Simulation summary

1. 4H-SiC [P63mc], Si on C's site next to interstitial C, 4H polytype, charge 0, C1 symmetry: HSE06 at r²SCAN's lattice bond length r(C–C) in the defect center 1.477 Å
2. defect pyrochlore phase of CaGeO3, at zero stress: PBEsol (remark: not checked against measurements; the defect-pyrochlore cell's phonons weren't tested) energy with the perovskite phase taken as zero 1211.0 meV per formula unit
3. monoclinic HfO2 [No. 14], point defect Fe_Hf, total magnetic moment 5 μB for q = -1 and 4 μB for q = -2: HISS (remark: such values missed their lab check) Franck–Condon energy EFC in final charge state -1, from the ground-state geometry of initial charge state -2 1.04 eV, Huang–Rhys factor on the q = -1 potential energy surface, starting from the q = -2 structure 18, effective phonon energy ħΩ in charge state -1, along the -1/-2 configuration coordinate 51 meV, Franck–Condon energy EFC in final charge state -2, from the ground-state geometry of initial charge state -1 1.04 eV, Huang–Rhys factor on the q = -2 potential energy surface, starting from the q = -1 structure 19, effective phonon energy ħΩ in charge state -2, along the -1/-2 configuration coordinate 48 meV
4. CH3C(C)CH* → CH3CC* + CH* on Mo(110): harmonic transition-state theory on optB88-vdW//rev-vdW-DF2 (remark: the same calculation in rev-vdW-DF2 missed its lab check on barriers) log10 of the forward rate constant in s⁻¹ at 200 °C 7.6, log10 of the forward rate constant in s⁻¹ at 300 °C 8.5, log10 of the forward rate constant in s⁻¹ at 400 °C 9.1, log10 of the site-normalized backward rate constant in s⁻¹ at unit coverages, 300 °C 0.8
5. amorphous InGaZnO4 quenched at 270 K/ps, Zn atom (bonded to 4 O; 3.84 Å from the defect) at interstitial H (charge -1; as H on metal; nearest metals Zn at 1.7 Å, In at 2.0 Å, Zn at 2.1 Å, Ga at 2.7 Å and Ga at 3.4 Å): HSE06 on r²SCAN geometries (remark: such values missed their lab check; a learned potential made the glass; usually not the lowest form at this charge) zinc-67 quadrupolar coupling C_Q 26.7 MHz
6. gas-phase ion-pair formation e⁻ + Ru(CO)2(PMe3) → Ru(CO)2⁻ + PMe3⁺ + e⁻: PBE0-D3(BJ)//ωB97X-D3(BJ) (remark: not checked against measurements) thermochemical onset at 0 K 8.18 eV
7. reaction Ru(C6H6)(chd)* → Ru(cyclo[CCHCHCHCHCH])(chd)* + H* on Ru(0001) precovered with 1.3 C6H6 per nm², 1.59 nm² cell, chd: 1,3-cyclohexadiene: harmonic transition-state theory on rev-vdW-DF2 (remark: this method missed its lab check on clean surfaces' barriers; the barrier may be too high, as the path starts above the reactants' lowest state) log10 of the forward rate constant in s⁻¹ at 200 °C 7.4, log10 of the forward rate constant in s⁻¹ at 300 °C 8.4, log10 of the forward rate constant in s⁻¹ at 400 °C 9.1, log10 of the site-normalized backward rate constant in s⁻¹ at unit coverages, 300 °C -13.6
8. amorphous oxide with a metal composition of In:Ga:Zn = 4:1:1, O atom (bonded to 2 In and 2 Ga; 3.95 Å from the defect) at an O vacancy (charge +2; the missing O was bonded to 3 In and 1 Ga; nearest metals In at 2.2 Å, Ga at 2.2 Å, In at 2.4 Å, In at 2.7 Å and Zn at 3.0 Å): LAK on r²SCAN geometries (remark: such values missed their lab check; a learned potential made the glass; includes a lasting rearrangement of the glass) nuclear quadrupole coupling constant C_Q of ¹⁷O 3.94 MHz
9. TiAl [No. 123], F_i diffusion: PBEsol on rescaled r²SCAN geometries (remark: not checked against measurements; run without spin, though r2SCAN would give the crystal moments) Em (3D diffusion, without ZPE) 0.65 eV, migration energy Em for three-dimensional diffusion including r2SCAN ZPE 0.64 eV
10. OH-terminated amorphous SiO2 (4.1 OH/nm²), reaction O-H* + O-Ru(C5H5)* → (O)2Ru* + CpH (later ligand exchange; following O-H* + RuCp2 → O-Ru(C5H5)* + CpH; the grafted Ru is bonded to one O and one OH of the surface), 1.45 nm² supercell: ωB97M-V//r²SCAN+rVV10 (remark: not checked against measurements; may be largely strain; one patch of a glass that a learned potential made) net reaction energy to the desorbed, separated products 3.72 eV, reaction energy with products still adsorbed 1.04 eV, E_des of the gaseous product 2.68 eV
11. cubic SiC (3C, F-43m) doped with 7.6×10²⁰ cm⁻³ In (1.56% of the C sites), without spin-orbit coupling, periodic arrangement of neutral dopant atoms, undoped bulk r2SCAN cell dimensions: TASK on r²SCAN geometries (remark: not checked against measurements) calculated mean energy of the second-lowest majority-spin impurity band in the gap (above the valence band edge) 1.59 eV, calculated bottom of the second-lowest majority-spin impurity band in the gap (above the valence band edge) 1.42 eV, calculated top of the second-lowest majority-spin impurity band in the gap (above the valence band edge) 1.77 eV, filling of the second-lowest majority-spin impurity band in the gap 100 %, share on In of the second-lowest majority-spin impurity band in the gap 31 %, weight of the second-lowest majority-spin in-gap impurity band on the atoms neighboring In 24 %
12. wurtzite AlN [P63mc], vacancy on N's site, charge +3, no free-carrier scattering, 1e20 defects/cm³: PBEsol (partly with r²SCAN force constants) + T-matrix and Boltzmann transport (remark: the same calculation in r2SCAN missed its lab check on dopants that give free carriers; the defect's scattering is probably a little low; a lower structure may have been missed; this charge state may not be the stable one) average phonon-defect scattering rate at 2 THz 1.5 ns⁻¹, average phonon-defect scattering rate at 3 THz 8.7 ns⁻¹, average phonon-defect scattering rate at 4 THz 34 ns⁻¹, average phonon-defect scattering rate at 6 THz 270 ns⁻¹, average phonon-defect scattering rate at 8 THz 180 ns⁻¹, average phonon-defect scattering rate at 12 THz 120 ns⁻¹
13. Pca2₁ Hf0.5Zr0.5O2 with 6.25% Ga on cation sites, compensated by vacancies on 1.56% of O sites, (111) layer strained biaxially by -1%, random alloy modelled by a single Hf15Zr15Ga2O63 SQS, no domain walls, long axis as 1 and polarization direction as 3, fluorite taken as the nonpolar reference: LDA (remark: not checked against measurements) C11 388 GPa, C22 410 GPa, C33 404 GPa, C23 144 GPa, C13 134 GPa, C12 164 GPa
14. gas-phase electron-impact dissociative ionization MgH(NH2) + e⁻ → H⁺ + Mg(NH2) + 2e⁻: B2GP-PLYP-D3(BJ)//ωB97X-D3(BJ) (remark: not checked against measurements) thermochemical onset at 0 K 16.46 eV
15. gaseous SnCl(NH2)⁻, doublet, anion of: amidochlorotin: ωB97X-D3(BJ) net Hirshfeld charge on the Sn atom -0.18 e, net Hirshfeld charge on the Cl atom -0.48 e, Hirshfeld charge of the amido ligand -0.34 e, spin population (Hirshfeld) of the tin atom 0.90, spin population (Hirshfeld) of the chlorine atom 0.05, Hirshfeld-integrated spin density on the amide (NH2) ligand 0.05
16. [CrF(OH)3(H2O)2]− in water, quartet state, octahedral geometry: ωB97M-V/SMD//B3LYP-D4 with no outer waters Cr IAO atomic charge 1.52 e, IAO atomic charge of the fluorine ligand -0.76 e, mean q_IAO per OH ligand -0.67 e, mean IAO charge of the aqua ligands 0.12 e, most positive H atomic charge (IAO) 0.429 e, electron spin population at the chromium centre 2.88